Calculated properties

When substrate-free 1L 2H-MoS2 with one Ta adatom is calculated with rev-vdW-DF2 (remark: the same atoms are lower as another defect; such values missed their lab check), the transition level above valence band (+1/0) is 0.84 eV, the transition level below conduction band (+1/0) is 0.88 eV and the transition level relative to the vacuum level (+1/0) is -5.32 eV.
We ran r2SCAN ΔSCF on r2SCAN+rVV10 geometries on a Si atom (in C3H9Si; bonded to 3 C, and to O of the surface) of the adsorbed product of the step O-H* + SiMe3(NMe2) → O-SiMe3* + HNMe2 on ZrO2(001) (monoclinic, hydroxylated, bridging OH at 7.5 nm⁻²) (coverage 0.93 × 10¹⁴ cm⁻²) (remark: its lab check passed, but had no case like this; the product may have lower forms) and found that its core-level Si 2p3/2 binding energy (from the vacuum level of the adsorbate-free surface, calibrated to one measured line) is 105.50 eV.
We ran CCSD(T)//ωB97X-D3(BJ) on the gas-phase dissociative ionization e⁻ + SnMe3(SMe) → SnMe2(SMe)⁺ + CH3 + 2 e⁻ (remark: not checked against measurements) and found that its thermochemical threshold energy at 0 K is 9.26 eV.
We ran DFT-HSE06 on the (N_O–F_O) defect complex in Si2N2O (disilicon dinitride oxide) [Cmc2_1, No. 36] (charge +1, spin 1/2, about Cs symmetry, nucleus: F with 2 Si at 1.78 to 1.79 Å, part of the defect, 3.04 Å from the atom with the most spin) and found that its net spin on the atom (in its Voronoi cell) is -0.001 electrons.
When O loss from MoO2Br2* to give MoOBr2* and O* on the Si-terminated (110) facet of Mo3Si already carrying 5.9 I adatoms per nm² (in-plane cell area 1.35 nm²) is calculated with rev-vdW-DF2 (remark: this method missed its lab check on clean surfaces' barriers; the layer rearranges into a higher form than its reference, and a lower one may exist), the activation barrier from the adsorbed reactant is 0.40 eV, the energy of the transition state relative to the gas-phase reactant is -0.30 eV and the energy of the transition state less that on the clean surface, both relative to the gas is 2.31 eV.
When the formation of SiCl3* and H* from SiHCl3* on the Co/Si-terminated CoSi(100) slab with PF3 preadsorbed at a surface density of 4.3 nm⁻² (in-plane cell area 1.17 nm²) is calculated with harmonic transition-state theory on r2SCAN+rVV10//rev-vdW-DF2 (remark: the same calculation in rev-vdW-DF2 missed its lab check on clean surfaces' barriers; an adsorbed state may be short-lived; the slab's lower magnetic state isn't used; may be too fast, as any rise to the separated fragments isn't counted), the log10 of the forward rate constant in s⁻¹ (200 °C) is 12.9, the log10 of the forward rate constant in s⁻¹ (300 °C) is 12.7 and the log10 of the forward rate constant in s⁻¹ (400 °C) is 12.6.
We ran r2SCAN+rVV10 on the etch step (*N)2SiF2 + H2O(g) → (*N)SiF2(OH) + *NH (H2O breaking the Si-N back bond; once the site has reacted with 1 HF) on β-phase Si3N4 (10-10) surface functionalized with NH2 at 4.5 groups/nm² and NH at 4.5 groups/nm² (simulation cell of 1.32 nm²) and found that its length of the new Si-O bond in the product is 1.62 Å and its length of the new N-H bond in the product is 1.01 Å.
When the reaction CCTBA → CO* + C11H10Co2O5* (dissociative adsorption) on bare Ir(111) (1.02 nm² cell) is calculated with rev-vdW-DF2//r2SCAN+rVV10 (remark: r2SCAN+rVV10 missed its lab check on barriers; the saddle may be that of another motion), the activation barrier (from the adsorbed state) is 0.32 eV, the transition-state energy (relative to the separated reactants) is -0.27 eV, the reverse barrier is 2.61 eV and the overall barrier (largest rise from any state to a later one) is 0.32 eV.